First-principles data

Measurements on bulk PbSnS2 (Pnma) find an optical gap of 1.05 eV. When the (010) surface of PbSnS2 [C2/m] (10.3 Å film) is calculated with HSE06, the calculated bandgap is 0.16 eV.